Within r²SCAN+U+rVV10, Fe2AuCl6 [C2] is found to have a total spin magnetization with SOC of 0.99 μB per formula unit.
Co2Ni5 [C2/c] was studied in DFT (r2SCAN), where its Bader volume averaged over Co sites equals 10.3 Å³ and its Bader volume averaged over Ni sites equals 10.7 Å³.
LiNiIrF6 [P42nm] was studied in hybrid DFT (HSE06), where its largest sphere-integrated Ni moment magnitude equals 1.76 Bohr magnetons.
Au3Sn2Bi3 [Cmcm] was studied in r²SCAN+rVV10, where its atomic volume equals 25 Å3/atom.
Within DFT (r2SCAN), BaCdP2O7 [P-1] is found to have a bandgap pressure coefficient α_P of 71.9 meV/GPa, a calculated band gap volume deformation potential of -5.15 eV, a calculated dE_g^dir/d ln V of -6.05 eV and a K of 71.7 GPa.
V3Ni2Pd2As4 [Pm] was studied in DFT (r2SCAN), where its magnetic moment per atom equals 0.1 μB per atom.
Within DFT (r2SCAN), Co2Zn [Cmcm] is found to have an atomic volume of 12 Å3/atom.
Within r²SCAN shifted to the HSE06 gap, BaSrH3Br [P3m1] is found to have an ordinary-ray index of refraction at a wavelength of 589 nm of 2.07 and a n (E ∥ c, λ = 589 nm) of 2.00.
MgNb2Ru5B2 [P4/mbm] was studied in DFT (r2SCAN), where its L* (CIELAB colour) equals 80, its CIELAB a* equals -1, its colour coordinate b* equals 2 and its metric chroma C*_ab equals 2.
Within DFT (r2SCAN), Li2In [Cmcm] is found to have a small-sphere absorption in water over the 400–700 nm range of 17 μm²/μm³ and a small-sphere absorption in water over the 700–1350 nm range of 9.5 μm²/μm³.
Within DFT (r2SCAN), MgPt2Cu [Cmmm] is found to have a shortest Mg–Pt bond length of 2.68 Å and a shortest Pt–Cu bond length of 2.68 Å.
Within hybrid DFT (HSE06), Na2LaTmTe4 [P2/m] (remark: 4f levels left out) is found to have a calculated band gap of 1.9 eV.
Rb2NiBr5 [I4mm] was studied in r²SCAN+U+rVV10 shifted to the HSE06 gap, where its calculated blueshift of the absorption onset from the bandgap equals 0.03 eV, its direct-transition absorption onset at α = 10 × 10⁴ cm⁻¹ equals 0.90 eV, its direct contribution to the absorption coefficient at 589 nm equals 3.8 per μm and its ideal solar cell efficiency for a 0.5 μm thick absorber with direct absorption only equals 23.5 %.
La2MgSnC [P4/mmm] was studied in DFT (r2SCAN), where its Fermi-level density of states g(E_F) in the presence of SOC equals 0.15 per eV per atom.
Within DFT (r2SCAN), MgZr2Zn6 [P6/mmm] is found to have an average Mg Bader charge of 1.57 e, an average Zr Bader charge of 1.32 e and an average Zn Bader charge of -0.70 e.
KPb2MoF8 [P2/m] was studied in r²SCAN+U, where its number of 4d electrons per molybdenum atom in filled states equals 3.8, its normalized first moment of the occupied Mo 4d projected density of states about the VBM equals -2.19 eV, its number of 2p electrons per fluorine atom in filled states equals 5.6 and its normalized first moment of the occupied F 2p projected density of states about the VBM equals -3.79 eV.